First-principles data

| compound | symmetry | system | functional | surface formation energy [J/m²] |
|---|---|---|---|---|
| Ge3C | P-6m2, hexagonal | (11-20) facet, 3.6 Å slab | DFT (PBEsol) | 0.31 |